[r²SCAN] Ti₅VC₃(010) slab (space group #12), outermost layer 3 Ti, subsurface Ti₄V₂C₆: isotropic part of the surface stress tensor (positive for tension) = 1.3 N/m
[r²SCAN+rVV10 with HSE06 band edges] Rb2Pt3S4 (space group Fmmm), S vacancy: ZPL position for electron capture by a center of charge +1 = 2.06 eV, relaxation energy for electron capture in charge state +1 = 0.18 eV, ⟨ħω⟩ (e⁻ capture, initial q = +1) = 16 meV, Huang–Rhys factor (lower bound) for electron capture in the +1 charge state = 11.2, classical barrier for nonradiative electron capture in the +1 charge state = 4.75 eV, photoluminescence peak energy for radiative recombination of a conduction-band electron with the defect in charge state +1 = 1.87 eV
[r²SCAN with HSE06 band edges] InGa7O12 (space group P-1): p-type Fermi-level pinning energy relative to the valence band maximum = 0.90 eV
[r²SCAN] Mg₂Au₃Al(130) slab (space group #65), outermost layer half a layer of Mg₂Al, subsurface Au: change in distance of the outermost Mg atoms from the slab midplane on relaxation = -0.16 Å, change in distance of the outermost Al atoms from the slab midplane on relaxation = -0.45 Å